Computed values

8H-carborundum, holes | r²SCAN + SOC | thermopower at 900 K for a doping level of 1e+18 cm⁻³ 751 uV/K | thermopower at 900 K for a doping level of 1e+20 cm⁻³ 356 uV/K
ZnS (space group P3m1), holes | HSE06 + SOC | thermopower at 900 K for a doping level of 1e+18 cm⁻³ 717 uV/K | thermopower at 900 K for a doping level of 1e+19 cm⁻³ 519 uV/K | thermopower at 900 K for a doping level of 1e+20 cm⁻³ 323 uV/K
6H-CdI2 (space group P-3m1), holes | HSE06 + SOC | thermopower at 900 K for a doping level of 1e+18 cm⁻³ 766 uV/K | thermopower at 900 K for a doping level of 1e+19 cm⁻³ 568 uV/K | thermopower at 900 K for a doping level of 1e+20 cm⁻³ 372 uV/K | thermopower at 900 K for a doping level of 1e+21 cm⁻³ 190 uV/K